{"formula": "CSi7", "sg": "P-4m2", "case": "phosphorus-for-carbon substitution, 1 in 4", "xc": "LAK", "remark": "doubtful: it includes the strain energy of another functional's geometry", "substitution energy [eV]": -1.9}
{"formula": "GeSi2N4", "sg": "P21/m", "case": "neutral nitrogen-site vacancy (site 1 of 4), 28-atom cell, from the pure elements", "xc": "GGA-PBEsol", "defect formation energy [eV]": 4.5}